First-principles data

We ran mBEEF on Ta-site Zr in tetragonal TiTaMo2 [P4/mmm] (1 in every 8 substituted) (remark: doubtful: it includes the strain energy of another functional's geometry) and found that its substitutional energy is 0.76 eV.